Calculated properties

crystal & space group & system & method & remark & γ_surf [J/m^2] & experiment \\
\hline
nickel diarsenide & C2/c, #15 & (001) surface, 7.9 Å film & PBEsol & - & 1.11 & - \\
K2Te & Fm-3m & (111) surface, 14.3 Å film & PBE & - & 0.14 & - \\
Al6As5P & Cm, #8 & (010) surface, 12.1 Å film & PBE & - & 0.72 & - \\
W2GeSi3 & Amm2 & (010) surface, 6.9 Å film & SevenNet-l3i5 (machine-learned potential) & - & 1.63 & - \\
white tin (tin) & - & (110) surface, 4.1 Å film & MACE-MPA-0 (machine-learned potential) & - & 0.42 & Sn (I41/amd): mean surface energy 0.685 J/m² (in Sn vapour, wire stretching) \\
ZnPbSSe & P63mc, #186 & (10-10) surface, 10.2 Å film & SCAN & doubtful: it includes the strain energy of another functional's geometry & 0.24 & - \\
Cd2ZnS2Se & I-4m2 & (100) surface, 6.1 Å film & PBEsol+D3 & doubtful: it includes the strain energy of another functional's geometry & 0.68 & - \\
AlInN2 & P3m1, #156 & (11-20) surface, 5.0 Å film & PET-OMAD-S (machine-learned potential) & - & 1.61 & - \\